Ca2SnBr6 (R-3m) by r2SCAN+rVV10 => G 8 GPa, elastic modulus 21 GPa
ZrGe (Fm-3m) by DFT (r2SCAN) => G 53 GPa, elastic modulus 138 GPa
LaIrS3 (Pnma) by DFT (r2SCAN) => G 47 GPa, elastic modulus 123 GPa
NaBa3CaSiS4 (I-4) by DFT (r2SCAN) => G 23 GPa, elastic modulus 57 GPa